Simulation summary

formula; system; method; mean bond length from Si to the ligand's alcohol O [Å]; ⟨r(Si–OOH)⟩ [Å]; number of hydrogen bonds donated to outer-sphere water molecules; number of HOH···solute hydrogen bonds from the outer waters
[Si(C4H5O6)(OH)3] in aqueous solution; "tetrahedral, singlet, ligand bound by 1 alcohol O, protonated at alcohol O and carboxyl O ×2; ligand, in any protonation state: L-tartrate"; B3LYP-D4/C-PCM with 12 explicit outer waters; 1.636; 1.631; 6; 6